crystal, case, method, remark, decadic logarithm of the uptake rate ratio r(Ru(0001))/r(TiO2) at 150 °C, decadic logarithm of the uptake rate ratio r(Ru(0001))/r(TiO2) at 250 °C, decadic logarithm of the uptake rate ratio r(Ru(0001))/r(TiO2) at 350 °C
bare Ru(0001) surface relative to amorphous TiO2 with 4.1 OH nm⁻², "initial uptake of tetrakis(dimethylamido)titanium after the inhibitor (dimethylamino)trimethylsilane (100 Pa; a layer with a one-molecule gap in each cell wherever it stays), precursor partial pressure 10 Pa", transition-state theory on optB88-vdW//r2SCAN+rVV10 (no better than guessing on published processes), "r2SCAN+rVV10 missed its lab check on sticking probabilities; first steps on ideal surfaces, not a film's selectivity; one patch of a glass that a learned potential made; this approach missed its lab check on selectivity; uptake on Ru(0001) may be too high; uptake on TiO2 may be too high", 0.0, 0.0, 0.2